{"compound": "amorphous HfO2 surface with F at an areal density of 6.7 atoms/nm²", "system": "surface Hf atom (bonded to 5 O and F, and to N of the adsorbate; 3.4 Å below the adsorbate-free surface's top heavy atom) beside intact adsorbed SiMe2(NMe2)2, coverage = 0.84/nm2", "method": "HSE06 ΔSCF on r2SCAN+rVV10 geometries", "remark": "its lab check passed, but had no case like this; one small patch, and a learned potential made the glass; the surface is metastable, as it has a lower form; less sure for a transition metal in a compound", "XPS chemical shift of Hf 4f7/2 from the substrate component [eV]": 0.46}
{"compound": "gas-phase dissociative ionization e⁻ + Mg(EtCp)F → Mg(EtCp) + F⁺ + 2 e⁻", "method": "PBE0-D3(BJ)//ωB97X-D3(BJ)", "remark": "not checked against measurements", "0 K thermochemical threshold energy [eV]": 23.30}
{"compound": "Al(N(CH3)2)3 adsorbed on the Al-terminated NiAl(100) surface", "method": "RPBE//rev-vdW-DF2", "remark": "the same calculation in rev-vdW-DF2 missed its lab check on binding energies", "adsorption free energy in the harmonic approximation at 200 °C and 10 Pa [eV]": -0.21, "adsorption free energy in the harmonic approximation at 300 °C and 10 Pa [eV]": 0.09, "adsorption free energy in the harmonic approximation at 400 °C and 10 Pa [eV]": 0.40}
{"compound": "amorphous In-Ga-Zn oxide (In:Ga:Zn = 3:1:2)", "system": "O atom (bonded to 3 In and 1 Zn; 3.53 Å from the defect) at an O vacancy holding one H (charge +1; as H on metal; the missing O was bonded to 3 In and 1 Ga; nearest metals Ga at 1.9 Å, In at 2.2 Å, In at 2.3 Å, In at 2.7 Å and Zn at 3.0 Å)", "method": "LAK on r2SCAN geometries", "remark": "such values missed their lab check; a learned potential made the glass", "¹⁷O quadrupole coupling constant (C_Q) [MHz]": -3.11}
{"compound": "gaseous IrF2Cl2", "system": "name: dichlorodifluoroiridium", "method": "binary-encounter-Bethe (BEB) theory on G0W0 levels//ωB97X-D3(BJ)", "remark": "not checked against measurements", "total electron-impact ionization cross section at 100 eV [Å²]": 13.8, "total electron-impact ionization cross section at 200 eV [Å²]": 11.5, "total electron-impact ionization cross section at 500 eV [Å²]": 7.06, "total electron-impact ionization cross section at 1000 eV [Å²]": 4.36}
{"compound": "bare GaN(10-10)", "system": "surface Ga atom (bonded to 3 N, and to I of the adsorbate; 0.1 Å below the adsorbate-free surface's top heavy atom) beside reacted SiH2I2 (split into H2ISi (on Ga and N) and I (on Ga)), coverage 1.01 per nm²", "method": "HSE06 ΔSCF on r2SCAN+rVV10 geometries", "remark": "its lab check passed, but had no case like this; other products may be lower", "XPS chemical shift of Ga 2p3/2 from the substrate component [eV]": 0.30}
{"compound": "bare GaAs(110)", "system": "surface Ga atom (bonded to 3 As, and to Cl of the adsorbate; 0.4 Å below the adsorbate-free surface's top heavy atom; one of 2 alike) beside intact adsorbed TiCl4, coverage 0.74 per nm²", "method": "r2SCAN+rVV10", "minimum Ga–As bond length [Å]": 2.42, "length of the longest gallium–arsenic bond [Å]": 2.53, "surface–adsorbate Ga–Cl bond length [Å]": 2.36}
{"compound": "product complex of the gas-phase oxygen transfer IrCl3 + N2O → IrOCl3 + N2", "system": "2S+1 = 3", "method": "ωB97M-V//ωB97X-D3(BJ)", "remark": "not checked against measurements; strong spin-orbit coupling is left out", "H − H(separated reactants) at 298 K [kJ/mol]": -128.3}
{"compound": "aluminum antimonide", "space_group": "#216", "system": "substitutional Ge on the Al site at the Sb-core 90° Shockley partial, Burgers vector 1/6⟨112⟩, line along ⟨110⟩, glide plane (111), core structure: glide set, with the double-period reconstruction, one defect per 17.5 Å of line", "method": "dielectric-dependent r2SCAN hybrid on r2SCAN geometries", "remark": "the same calculation in r2SCAN missed its lab check in Si; includes the potential of a charged line, which depends on the cell", "Eb to the dislocation (Eb > 0 attractive), EF at midgap, q_core = -2, q_bulk = +1 [eV]": 0.84}
{"compound": "one N atom on suspended monolayer hexagonal BN with a tetravacancy of one B and its three bonded neighbours", "system": "at the penetration transition state", "method": "RPBE-D3(0) on r2SCAN+rVV10 geometries", "remark": "bonds of the sheet break open; changing places with one of the sheet's atoms may be far easier", "net magnetic moment [Bohr magnetons]": 1}
{"compound": "SiH2Cl2(ads) → SiH2Cl(ads) + Cl(ads) on C54 TiSi2(111) (Si termination, C6H6 precoverage 1.7 nm⁻²)", "system": "slab cell with a surface area of 1.82 nm²", "method": "r2SCAN+rVV10//rev-vdW-DF2", "remark": "not checked against measurements; it may split as it lands", "ΔEr (each adsorbed species calculated separately) [eV]": -0.31}
{"compound": "Al(CH3CH(CH2)CH3)(Me-amd) adsorbed on Al-terminated Ni2Al3(10-11)", "system": "Me-amd: N,N'-dimethylacetamidinate", "method": "rev-vdW-DF2", "Δφ on adsorption at 1.93 nm² per adsorbate [eV]": -0.30, "highest unscaled harmonic adsorbate frequency ω_max [cm-1]": 3004}
{"compound": "gas-phase reaction TiCl(OMe)3 → Ti(OMe)3 + Cl", "method": "a collision-limit estimate on PBE0-D3(BJ)", "remark": "not checked against measurements", "upper limit of log10 k∞ (k∞ in s⁻¹) at 200 °C": -28.0, "upper limit of log10 k∞ (k∞ in s⁻¹) at 300 °C": -20.0, "upper limit of log10 k∞ (k∞ in s⁻¹) at 400 °C": -14.4}
{"compound": "H2O* → OH* + H* on Ir(111) precovered with 7.8 Cl/nm²", "system": "slab cell with a surface area of 1.03 nm²", "method": "optB88-vdW//rev-vdW-DF2", "remark": "the same calculation in rev-vdW-DF2 missed its lab check on clean surfaces' barriers; the layer rearranges into a higher form than its reference, and a lower one may exist; the search may have missed a lower arrangement of the layer", "energy barrier for the surface reaction from the adsorbed initial state [eV]": 1.54, "reverse activation energy relative to the separately adsorbed products [eV]": 0.41, "TS energy vs. gas-phase reactant [eV]": 0.67, "ETS(covered) − ETS(clean), both relative to the gas phase [eV]": 0.39}
{"compound": "Mg_2 on clean Ge(100)-p(2×2) with buckled dimers", "system": "putative global minimum, unreacted with the surface", "method": "r2SCAN+rVV10", "remark": "this method missed its lab check; may include a change of the surface itself; the flat form may be barely stable, or a saddle; the flat form isn't level", "cluster binding energy per atom vs. separated adatoms on the surface (positive = bound) [eV]": 0.05, "detachment energy of one atom to an isolated adatom [eV]": 0.09, "energy per atom relative to the bulk metal [eV]": -0.16, "energy released per atom on forming the adsorbed cluster from free gas-phase atoms (positive if exothermic) [eV]": 1.98}
{"compound": "wurtzite CdS (P63mc) with an Al-for-Cd substitution level of 1.39%, 2.8×10²⁰ per cm³", "system": "without spin-orbit coupling, r2SCAN+rVV10 cell size and shape kept as before doping, periodically spaced neutral dopants", "method": "TASK on r2SCAN geometries", "remark": "the same calculation in HSE06 missed its lab check", "BM shift (undoped host, RBA, same electron density n) [eV]": 0.664, "electron optical mass (pristine host, rigid-band model, same carrier concentration) [m_0]": 0.332, "unscreened Drude plasma frequency of the pure host with equivalent rigid-band electron doping [eV]": 1.07}